Nd4C3O4 (space group P2/m) by DFT (r2SCAN) -> energy of formation -2.22 eV/atom
Zr3TaN2 (space group Cmcm) by DFT (r2SCAN) -> energy of formation -1.26 eV/atom